Calculated properties

1. monoclinic Ba2Sn3O8 in P2_1/m, gap: HSE06, wavelength: 589, thickness: 500: an independent-particle absorption spectrum (r2SCAN, shifted to HSE06's gap) calculated blueshift of the optical absorption onset from the electronic band gap 0.25 eV, n at 589 nm 1.83, Δn at 589 nm 0.064
2. Zn2GeO4 in R-3, gap: own, wavelength: 589, thickness: 500: an independent-particle absorption spectrum (r2SCAN, shifted to HSE06's gap) calculated blueshift of the optical absorption onset from the electronic band gap 0.07 eV, n at 589 nm 1.77, Δn at 589 nm 0.024 [observed: refractive index 1.769 (at 589 nm, middle principal value)]
3. tetragonal Zn3BeS4 in I-42m: an independent-particle absorption spectrum (r2SCAN, shifted to HSE06's gap) calculated blueshift of the optical absorption onset from the electronic band gap 0.04 eV
4. Cu3ScSe3 in R-3, gap: HSE06, wavelength: 589, thickness: 500: an independent-particle absorption spectrum (r2SCAN, shifted to HSE06's gap) calculated blueshift of the optical absorption onset from the electronic band gap 0.21 eV, n at 589 nm 3.94, Δn at 589 nm 0.324